First-principles data

triniobium aluminide (Nb3Al) (Pm-3n), freestanding 0.98 nm thick membrane with (100) surface orientation, made, 7 atomic layers thick, with two Al/Nb-terminated surfaces | r2SCAN meta-GGA (remark: this method missed its lab check on elements' work functions; magnetic here, unlike the bulk, perhaps spuriously) | work function 4.23 eV
bond scission in SiHF2* yielding SiHF* + F* on Si-terminated HfSi(210) (axes chosen so that b < c < a) | rev-vdW-DF2 (remark: this method missed its lab check) | activation energy (E_a) relative to the adsorbed reactant state 0.24 eV
LaAlO3 (amorphous), reaction Al-O + H2 → Al-H + H-O of one molecule with one Al-O bond, at one typical 1.76 Å bond of the attacked AlO4 unit, leaving O shared by 2 Al and 1 La, its other bonds at 113° and 125° to this one | transition-state theory on r2SCAN+rVV10 (remark: not checked against measurements; a learned potential made the glass; other bonds change too; the search is unsure in glasses with a metal; the attacked bond doesn't fully break; no tunnelling or back reaction) | base-10 logarithm of the per-bond reaction rate in s⁻¹ under equilibrium with the gas phase (p = 1 bar, T = 400 °C) -10.6 | base-10 logarithm of the per-bond reaction rate in s⁻¹ under equilibrium with the gas phase (p = 1 bar, T = 900 °C) -3.4
amorphous In-Ga-Zn-O (In:Ga:Zn = 1:4:1), Ga atom (bonded to 4 O; 3.89 Å from the defect) at an O vacancy holding one H (charge +1; as H on metal; the missing O was bonded to 2 Ga; nearest metals Ga at 1.8 Å, Ga at 2.4 Å, Zn at 2.7 Å, Ga at 2.9 Å and Zn at 3.0 Å) | HSE06 on r2SCAN geometries (remark: such values missed their lab check; a learned potential made the glass) | ⁷¹Ga NMR quadrupolar coupling parameter C_Q 9.6 MHz
beta-gallium sesquioxide, gallium-site strontium, 6-coordinate Ga site, mean Ga–O bond length 2.00 Å, spin-only moments 1 μB (charge +2) and 2 μB (charge +1) | HISS (remark: the same atoms are lower as another defect; the spin is unsure; may be a broken-symmetry spin state; such values missed their lab check) | luminescence band width at 0 K for capture of an electron by the defect with charge +2 0.61 eV
amorphous SiOCN with 11% H (modelled as Si40O40N18C10H14), reaction Si-O + HCl → Si-Cl + H-O of one molecule with one Si-O bond, at one 1.62 Å bond picked for a low transition state, with the attacked Si bonded to 3 O and 1 N, and the leaving O to 2 Si at an angle of 111° to the bond | r2SCAN+rVV10 (remark: this method missed its lab check on reaction energies; the glass is a bond-switching model; the attacked bond doesn't fully break) | reaction free energy ΔG (T = 25 °C, p = 1 bar for each gas) 0.71 eV | reaction free energy ΔG (T = 400 °C, p = 1 bar for each gas) 1.30 eV | reaction free energy ΔG (T = 900 °C, p = 1 bar for each gas) 2.06 eV
reaction N2O* → NO* + N* on Ir(111) precovered with 1.9 hfac per nm², 1.61 nm² cell, hfac: hexafluoroacetylacetonate | optB88-vdW//rev-vdW-DF2 (remark: not checked against measurements) | surface reaction energy ΔE, each adsorbate in its own cell -1.16 eV
(101)-oriented alpha-cristobalite SiO2 with 4.9 Q3 Si-OH surface sites per nm², band of the bend of OH bonded to Hf and Si (one mode per cell) at the reacting site after the step O-HfCl3* + H2 → O-HfHCl2* + HCl (earlier: HfCl4 binds at O-H and loses Cl as HCl), cell area 1.6 nm² | r2SCAN+rVV10 (remark: not checked against measurements; the product may have lower forms) | IR band intensity per simulation cell (electric field along the surface normal) 140 km/mol
non-crystalline Ga-Zn oxide of metal composition Ga:Zn = 5:1, O atom (neighbours Ga at 1.80 Å (which has 4 O), Ga at 1.87 Å (4 O), Ga at 2.17 Å (5 O)), melt-quench model no. 5, without defects, 1 eV smearing, energy calibration from the experimental ZnO peak position | r2SCAN with half a core hole (remark: such values missed their lab check; a learned potential made the glass) | O K-edge absorption onset at a cross section of 0.25 Mb 532.57 eV | E_centroid (O K-edge XAS, 528–548 eV) 539.28 eV | O K-edge XAS peak position (1st of 4 peaks) 534.6 eV | O K-edge XAS peak position (peak 2 of 4) 536.9 eV | photon energy at the 3rd of 4 O K-edge absorption maxima 538.7 eV | O K-edge XANES peak energy (peak 4 of 4) 545.4 eV
non-crystalline In-Zn oxide of metal composition In:Zn = 2:1, In atom (neighbours O at 2.11, 2.14 and 2.19 Å; H at 1.91 Å; nearest metal Zn at 3.06 Å; 1.91 Å from the defect) with the most spin in its sphere at an O vacancy with one H 3.6 Å away (charge 0; as H on metal; the missing O was bonded to 3 In; the metals nearest to the vacant site are In at 2.0 Å, In at 2.0 Å, In at 2.7 Å, In at 3.4 Å and In at 3.5 Å) | LAK on r2SCAN geometries (remark: not checked against measurements; a learned potential made the glass; it may ionize in a larger cell; the isotropic part lacks core polarization; this form is never the stable one in HSE06) | Fermi contact term for ¹¹⁵In 2535 MHz | ¹¹⁵In HFCC (smallest-magnitude principal component) 2443 MHz | intermediate-magnitude principal value of the ¹¹⁵In hyperfine tensor 2447 MHz | largest-magnitude principal value of the ¹¹⁵In hyperfine tensor 2716 MHz
baddeleyite (zirconium(IV) oxide), carbon–yttrium complex (C_{O}–Y_{Zr}), charge 0, at a 3-fold site of O, C1 symmetry, local vibrational mode: the only one, mainly a stretch of O-C | r2SCAN meta-GGA (remark: its lab check passed, but had no case like this) | ¹²C→¹³C isotope shift of the harmonic frequency for the defect's C atom -23.0 1/cm | change in harmonic vibrational frequency on ¹⁸O labelling of one ¹⁶O lying 1.45 Å from the C of the defect -14.5 1/cm
the gas-phase reaction Sn(OAc)2 → Sn(OAc) + OAc | a collision-limit estimate on ωB97M-V//PBE0-D3(BJ) (remark: not checked against measurements) | log10 k_∞ (s⁻¹), upper bound, 200 °C -26.6 | log10 k_∞ (s⁻¹), upper bound, 300 °C -18.6 | log10 k_∞ (s⁻¹), upper bound, 400 °C -13.0
amorphous InGaZnO4 surface model (OH coverage = 6.9 nm⁻²), band of the Ga-O stretch of OH bonded to Ga (one mode per cell) at the reacting site before the step O-SiH3* + H2O → O-SiH2(OH)* + H2 (earlier: SiH3(NiPr2) binds at O-H and loses NiPr2 as HNiPr2), cell area 1.2 nm² | rev-vdW-DF2 (remark: such values missed their lab check in r2SCAN+rVV10; one small patch, and a learned potential made the glass) | harmonic vibrational wavenumber ν̃ 587 1/cm
(CH3)3CNH2 adsorbed on Rh(111) precovered with 2.5 Me-amd per nm², 1.57 nm² cell, Me-amd: N,N'-dimethylacetamidinate | r2SCAN+rVV10//rev-vdW-DF2 (remark: the same calculation in rev-vdW-DF2 missed its lab check on clean surfaces; the slab's lower magnetic state isn't used) | E_ads (negative if bound) -1.35 eV
dititanium nitride (Ti2N) (P42/mnm), bromine interstitial defect, another low-lying site, Br displaces N and occupies its site, adjacent to 6 Ti (host N off the lattice sites), 0.04 Å from the nearest ideal N site | RPBE on rescaled r2SCAN geometries (remark: not checked against measurements) | energy above the r2SCAN ground-state configuration (Br coordinated by 8 Ti and 4 N, ZPE not included) 0.00 eV
non-crystalline Ga-Zn oxide of metal composition Ga:Zn = 1:5, Zn atom (bonded to 4 O; 3.64 Å from the defect) at interstitial H (charge -1; as a hydroxyl; nearest metals Zn at 2.4 Å, Zn at 2.5 Å, Zn at 2.5 Å, Zn at 2.8 Å and Zn at 3.1 Å) | r2SCAN meta-GGA (remark: such values missed their lab check; a learned potential made the glass; it may ionize in a larger cell; metals trap two of the electrons, and in HSE06 such forms are almost never as stable as charge +1; the sign means little, as η is near 1) | ⁶⁷Zn quadrupole coupling C_Q (eQV_zz/h) 18.8 MHz | asymmetry η_Q of the quadrupole coupling tensor 0.93
the reaction SiHN(CH2CH(CH3)(O))(CH3)2* → dmap* + SiH* on Ni(111), dmap: 1-dimethylamino-2-propoxide | RPBE//rev-vdW-DF2 | activation energy (E_a) relative to the adsorbed reactant state 0.13 eV
wurtzite Zn0.67Mg0.33O:La with 4.17% cation-site substitution and 2.08% of cation sites vacant for charge compensation, σ = 0, Zn29Mg16La2O48 SQS (one configuration), lowest path found for P reversal of 48 f.u., no constraint on the path | DFT-LDA (remark: not checked against measurements) | barrier height for polarization switching 40.3 meV per formula unit
gallium mononitride (GaN), manganese–lithium complex (Mn_{Ga}–Li_{i}), charge 0, spin 5/2, about Cs symmetry, nucleus: Ga with 4 N at 1.91 to 1.97 Å, 3.04 Å from the atom with the most spin | r2SCAN on HSE06 geometries (remark: the sign means little, as η is near 1) | ⁶⁹Ga nuclear quadrupole coupling eQV_zz/h -6.04 MHz
Al substituting for Zr paired with an O vacancy at the 180° domain wall on (010) in polar orthorhombic (Pca2₁) ZrO2, opposite sign of tetragonal distortion in the two domains, no polar-layer offset, local Pbca structure, defect of charge +1 at fractional coordinates (0, 0, 0) and (-0.25, -0.25, -0.25) of the paraelectric parent, 3-coordinated oxygen site, wall area 54 Å² per defect, oxygen crosses the cation plane as the wall moves | HSE06 on r2SCAN+rVV10 geometries (remark: not checked against measurements) | clean-wall barrier for an equal wall area 0.768 eV
amorphous Ga-Zn oxide (Ga:Zn = 2:1), Zn atom (bonded to 4 O; 3.79 Å from the defect) at an O vacancy (charge +2; the missing O was bonded to 2 Ga and 1 Zn; nearest metals Ga at 1.9 Å, Ga at 2.0 Å, Zn at 2.0 Å, Zn at 3.2 Å and Ga at 3.3 Å) | HSE06 on r2SCAN geometries (remark: such values missed their lab check; a learned potential made the glass; includes a lasting rearrangement of the glass) | ⁶⁷Zn quadrupole coupling C_Q (eQV_zz/h) -18.3 MHz
rock-salt PbSe (Fm-3m), interstitial P | r2SCAN+rVV10 (remark: the spin is unsure; a lower state may be missing; this charge state isn't settled) | local magnetic moment on the P atom in charge state 0, within its PAW sphere 0.13 μB
Co(CH2CHCH2)(CO)3* → Co(CH2CHCH2)(CO)2* + CO* on Si-terminated CoSi2(111) with 16.1 preadsorbed Si atoms/nm², surface cell area 1.49 nm² | rev-vdW-DF2 (remark: this method missed its lab check on clean surfaces' barriers; the barrier may be too high, as the path starts above the reactants' lowest state; only an estimate, as no saddle converged; it binds differently on the clean surface) | change in transition-state energy from the clean surface, with both energies relative to the gas 0.23 eV
MoO2Br2 adsorbed on the silicon-terminated (112) face of tetragonal MoSi2 already covered with 6.5 bromine atoms per square nanometer, surface cell area 1.24 nm² | rev-vdW-DF2 (remark: the surface itself rearranges; it may split as it lands; the layer has a lower arrangement that the search missed) | shortest Mo–Si bond length between adsorbate and surface 2.48 Å | nearest-neighbor distance from adsorbate Mo to surface Mo 2.95 Å | shortest Br–Si bond length between adsorbate and surface 2.45 Å | shortest O–Si bond length between adsorbate and surface 1.69 Å | shortest O–Mo bond length between adsorbate and surface 2.15 Å | r_max(Mo–Br), adsorbate-internal bonds 2.77 Å
tantalum(III) nitride (TaN) (P-62m), helium trapped by the tantalum vacancy, most stable of the nonequivalent Ta vacancy sites | RPBE on rescaled r2SCAN geometries (remark: not checked against measurements) | common logarithm of the vacancy content per matrix atom that puts half of the He in He–vacancy complexes at 100 °C -52.8 | common logarithm of the vacancy content per matrix atom that puts half of the He in He–vacancy complexes at 400 °C -29.3 | common logarithm of the vacancy content per matrix atom that puts half of the He in He–vacancy complexes at 800 °C -18.4
reaction H2* → 2 H* on Ni-terminated δ-Ni2Si(100) (axes b < a < c) precovered with 2.9 PF3 per nm², surface cell area 1.05 nm² | optB88-vdW//rev-vdW-DF2 (remark: not checked against measurements) | surface reaction energy ΔE, each adsorbate in its own cell 0.00 eV
Ge(110) slab with H atoms on the remaining surface sites, band of the bend of GeH bonded to three Ge (4 modes per cell) beside the reacting site before the step BH3(g) → BH2* + H* (at two bonded surface atoms (bare Ge and bare Ge)), cell area 1.4 nm² | DFT (PBEsol) (remark: not checked against measurements) | IR band intensity per simulation cell (electric field along the surface normal) 1.9 km/mol
clean (111) surface of copper, surface Cu atom (bonded to 9 Cu, and to Si of the adsorbate; 0.1 Å above the adsorbate-free surface's top heavy atom; one of 3 alike) beside the adsorbed product of the step SiHMe3 → SiMe3* + H*, areal coverage of 1.14 per square nanometer | r2SCAN ΔSCF on r2SCAN+rVV10 geometries (remark: its lab check passed, but had no case like this; the product may have lower forms) | BE(Cu 2p3/2) relative to the Fermi edge with single-line experimental calibration 932.72 eV | Cu 2p3/2 relative binding energy (substrate line set to zero) -0.08 eV | initial-state component of the Cu 2p3/2 binding energy shift with respect to the substrate line -0.09 eV | screening component of the substrate-referenced copper 2p3/2 binding-energy shift 0.01 eV
gas-phase protolysis Pt(CH2CHCH2)2 + CH3C(O)OH → Pt(CH2CHCH2)(CH3C(O)O) + CH3CHCH2 | transition-state theory with Eckart tunneling on PBE0-D3(BJ)//ωB97X-D3(BJ) (remark: the same calculation in ωB97M-V missed its lab check on rates; part of the path wasn't followed, so the barrier may be higher) | log10(k_∞/cm³ molecule⁻¹ s⁻¹) at 100 °C -20.8 | log10(k_∞/cm³ molecule⁻¹ s⁻¹) at 200 °C -19.6 | log10(k_∞/cm³ molecule⁻¹ s⁻¹) at 300 °C -18.8 | log10(k_∞/cm³ molecule⁻¹ s⁻¹) at 400 °C -18.2
amorphous In-Ga-Zn-O (In:Ga:Zn = 3:1:1), In atom (with a share of the trapped electrons; neighbours O at 2.09, 2.10 and 2.11 Å; nearest metal In at 2.74 Å; 2.12 Å from the defect) at an O vacancy (charge 0; the missing O was bonded to 3 In and 1 Zn; nearest metals In at 1.8 Å, In at 2.1 Å, Zn at 2.4 Å, In at 2.4 Å and Ga at 2.9 Å) | HSE06 on r2SCAN geometries (remark: such values missed their lab check, which had only other elements; a learned potential made the glass) | QCC C_Q for In-115 266 MHz | asymmetry η_Q of the quadrupole coupling tensor 0.34
interstitial Ta in amorphous SiO2, energetically preferred site of each cell, arithmetic mean over cells | PBEsol on r2SCAN geometries (remark: not checked against measurements; a learned potential made the glass) | E(3+/2+) - E_VBM 1.13 eV | E(2+/+) - E_VBM 1.74 eV | E(+/0) - E_VBM 3.01 eV
m-hafnium(IV) oxide, tin–tantalum complex (Sn_{Hf}–Ta_{Hf}), lowest-energy configuration for each charge state | r2SCAN meta-GGA (remark: not checked against measurements) | V_rel (q = -1, E_F = VBM) 11.6 Å3 | relaxation volume in charge state -1 with the Fermi level at the conduction band minimum 10.7 Å3 | strain derivative of the defect formation energy, dE_f/dε, for biaxial tension in the (001) plane, q = -1, E_F at the VBM -127 meV/% | dE_f/dε (uniaxial stress ∥ [100], tensile ε > 0, q = -1, E_F = E_VBM) -92 meV/%